Computed values

formula & space group & case & functional & result \\
\hline
NaGdTiO$_4$ & P4/nmm & - & PBE & largest atomic moment 6.77 μB; magnetisation 0.00 T; lead of parallel spins over the best other order -4 meV per magnetic atom \\
Li2Ti2O5 & P4/nmm & - & HSE06 & formation energy -2.87 eV/atom \\
Mn$_2$CrI$_6$ & Pnnm & - & r2SCAN+U+rVV10 & lead of parallel spins over the best other order -13 meV per magnetic atom \\
CuPdPtS$_3$ & Imm2 & compare: mixture & PBE against the same mixture & energy in PBE above the mixture of its competing phases 15 meV per atom \\
Zr$_5$Sb$_3$ & P6$_3$/mcm & - & r2SCAN & volume 22.6 Å³/atom \\
Ag$_2$MnSnTe$_4$ & I$\bar{4}$2m & - & r2SCAN & calculated band gap 0.32 eV \\
Rb$_2$KCoF$_6$ & Immm & bands: r2scan & constrained RPA (on r2SCAN's bands without spin) & repulsion U in the frontier d bands by constrained RPA 6.8 eV; Hund's coupling J in the frontier d bands by constrained RPA 0.53 eV; ratio U/W of the frontier d bands by constrained RPA 2.44 \\
Ba$_2$La$_2$S$_5$ & C2/m & - & PBE & formation energy -2.15 eV/atom \\